Computed values

[PBE] Ni (space group Fm-3m), spins ferromagnetic: net magnetic moment = 0.62 μB per atom [measured: Ni (fcc, Fm-3m): saturation moment per atom = 0.61 μB (298 K)]
[r²SCAN] calcium vanadium manganese oxide Ca4VMn2O10 (space group I4/mmm): net magnetic moment = 0.40 μB per atom
[r²SCAN] copper nickel niobium oxide CuNiNbO4 (space group P4122): net magnetic moment = 0.28 μB per atom
[PBE] ordered GdSe0.5S0.5 (space group R-3m): net magnetic moment = 0.00 μB per atom
[r²SCAN] intermetallic Fe4CoPt3 (space group I4/mmm), +2.4% biaxial strain in the (001) plane, other dimensions held: net magnetic moment = 1.95 μB per atom
[rVV10+U] CuNiO4, sheet: net magnetic moment = 0.17 μB per atom
[PBE] CdMnTe2 (space group P3m1), at 1.5 GPa: net magnetic moment = 1.25 μB per atom
[PBE+U] Gd4Ti3O12 (space group R-3): net magnetic moment = 1.47 μB per atom
[PBE+U] MgVGeO5 (space group P-1): net magnetic moment = 0.12 μB per atom
[PBE] niobium iron germanide Nb2FeGe4 (space group Cmcm): net magnetic moment = 0.38 μB per atom
[r²SCAN] sodium vanadium rhodium oxide Na3V3RhO8 (space group C2/m): net magnetic moment = 0.07 μB per atom
[PBEsol] manganese boride MnB4 (space group Pnnm), spins ferromagnetic: net magnetic moment = 0.11 μB per atom